PBEsol predicts that the band of the bend of SiH bonded to three Si (2 modes per cell) at the reacting site after the step SiH4(g) → SiH3* + H* (at two neighbouring top atoms (bare Si and bare Si)) on Si(111) with adsorbed H covering the rest of the surface (computational cell 1.2 nm² in area) (remark: not checked against measurements; the product may have lower forms) has an absolute IR intensity A per cell (E-field perpendicular to the surface) of 0.1 km/mol. r2SCAN+rVV10 predicts that the band of the antisymmetric C-H stretch of CH3 bonded to N (the highest in wavenumber of 4 such; one mode per cell) at the reacting site after the step Hf(NEtMe)4 → Hf(NEtMe)3* + NEtMe* on bare α-quartz SiO2(0001), closed by siloxane bridges (1.4 nm² cell) (remark: not checked against measurements; the product may have lower forms) has an absolute IR intensity A per cell (E-field perpendicular to the surface) of 2.1 km/mol. rev-vdW-DF2 gives the band of the rock of NH2 bonded to two Si (one mode per cell) at the reacting site after the step N-H* + MoCl5 → N-MoCl4* + HCl on β-Si3N4(0001) (NH2: 6.0 nm⁻², NH: 6.0 nm⁻²) (computational cell 1.5 nm² in area) (remark: not checked against measurements; the product may have lower forms; less sure, as it couples to atoms that were held) an absolute IR intensity A per cell (E-field perpendicular to the surface) of 3.3 km/mol. r2SCAN+rVV10 gives the band of the bend of SiH bonded to Ge (one mode per cell) at the reacting site after the step SiH3* → SiH* + H2(g) (at two bonded surface atoms (Ge-SiH3 and Ge-H)) on Ge(110) with adsorbed H covering the rest of the surface (computational cell 1.4 nm² in area) (remark: not checked against measurements; this method's intensities are noisy on Si and Ge, and weak ones by twofold or more; the product may have lower forms) an absolute IR intensity A per cell (E-field perpendicular to the surface) of 0.3 km/mol. PBEsol gives the band of the antisymmetric Al-F stretch of F bonded to two Al (mixed with the skeletal bend at Al bonded to three F and three O; the higher in wavenumber of 2 such; one mode per cell) on fluorinated α-Al2O3(0001), with 15.3 bridging F per nm² (1.4 nm² cell) (remark: not checked against measurements) an absolute IR intensity A per cell (E-field perpendicular to the surface) of 57 km/mol. rev-vdW-DF2 predicts that the band of the bend of OH bonded to Ga (one mode per cell) at the reacting site after the step H2O(g) → OH* + H* (at two bonded surface atoms (bare Ga and bare N)) on clean GaN(10-10) (computational cell 1.3 nm² in area) (remark: not checked against measurements; the product may have lower forms) has an absolute IR intensity A per cell (E-field perpendicular to the surface) of 49 km/mol. r2SCAN+rVV10 gives the band of the bend of OH bonded to two Hf (the 4th highest in wavenumber of 4 such; one mode per cell) at the reacting site after the step O-H* + SiMe3(NMe2) → O-SiMe3* + HNMe2 on hydroxylated monoclinic HfO2(-111) slab carrying 2.3 bridging and 2.3 terminal OH groups per square nanometer (computational cell 1.3 nm² in area) (remark: not checked against measurements; the product may have lower forms) an absolute IR intensity A per cell (E-field perpendicular to the surface) of 32 km/mol. PBEsol predicts that the band of the P-H stretch of PH bonded to Ga, In and P (one mode per cell) at the reacting site before the step PH3(g) + H* → PH2* + H2(g) (at a surface P atom; with one H on each dimer) on H-covered In0.5Ga0.5P(001)-2×2 (computational cell 1.3 nm² in area) (remark: not checked against measurements) has an absolute IR intensity A per cell (E-field perpendicular to the surface) of 1.7 km/mol. PBEsol predicts that the band of the antisymmetric deformation of CH3 bonded to C (6 modes per cell) at the reacting site after the step AsH2C(CH3)3(g) → AsHC(CH3)3* + H* (at two bonded surface atoms (bare Al and bare As)) on clean AlAs(110) (computational cell 1.4 nm² in area) (remark: not checked against measurements; the product may have lower forms; rough, from few k-points) has a per-cell infrared absorption intensity summed over x and y in the surface plane of 30 km/mol. r2SCAN+rVV10 gives the band of the Al-N stretch of NH2 bonded to Al (mixed with the motion of the slab's own bonds; 2 modes per cell) at the reacting site before the step N-H* + HfCl4 → N-HfCl3* + HCl on AlN(10-10) slab with a single H adsorbed on every top-layer N and a single NH2 on every top-layer Al (computational cell 0.9 nm² in area) (remark: not checked against measurements) an absolute IR intensity A per cell (E-field perpendicular to the surface) of 1.4 km/mol. PBEsol predicts that the band of the O-H stretch of OH bonded to Ga (4 modes per cell) on hydroxylated (010) face of β-phase Ga2O3 with singly coordinated OH at 5.8 nm⁻² and bridging OH at 5.8 nm⁻² (computational cell 1.4 nm² in area) (remark: not checked against measurements) has an absolute IR intensity A per cell (E-field perpendicular to the surface) of 62 km/mol. r2SCAN+rVV10 gives the band of the torsion of CH3 bonded to N (mixed with the skeletal bend at N bonded to two C, Hf and Ru; rock of CH3 bonded to N; the higher in wavenumber of 2 such; one mode per cell) at the reacting site after the step Hf(NMe2)4 → Hf(NMe2)3* + NMe2* on clean Ru(0001) (computational cell 1.0 nm² in area) (remark: not checked against measurements; the product may have lower forms) an absolute IR intensity A per cell (E-field perpendicular to the surface) of 1.1 km/mol.